Calculated properties

compound & system & theory & remark & quadrupole coupling C_Q of ¹¹⁵In [MHz] \\
\hline
amorphous InGaZnO$_4$ with a low mass density of 5.53 g cm⁻³ & In atom (bonded to 6 O; 3.80 Å from the defect) at an O vacancy (charge 0; the missing O was bonded to 3 In; nearest metals In at 1.8 Å, In at 2.3 Å, In at 2.3 Å, Ga at 3.6 Å and Zn at 3.6 Å) & HSE06 on r²SCAN geometries & such values missed their lab check, which had only other elements; a learned potential made the glass & -201 \\